{"formula": "a Ge dangling bond (backed by three Ge) with added F near the interface of nitrided GeO2 on Ge(001)", "case": "0.9 Å into the Ge from interface 2", "xc": "r²SCAN", "remark": "one site in one model; the site was built around H, so may be tight; a lower structure may be missing; not checked against measurements", "binding energy (positive if bound) relative to interstitial F 7.0 Å into the Ge (Fermi level at the VBM of Ge) [eV]": 1.66, "binding energy (positive if bound) relative to interstitial F 7.0 Å into the Ge (Fermi level at mid-gap of Ge) [eV]": 1.39, "binding energy (positive if bound) relative to interstitial F 7.0 Å into the Ge (Fermi level at the CBM of Ge) [eV]": 1.13}